Computed values

tmm adsorbed on Ru(10-15) (tmm: trimethylenemethane) was studied in rev-vdW-DF2, where its minimum adsorbate–surface C–Ru distance equals 2.13 Å and its intra-adsorbate C–C bond length equals 1.45 Å.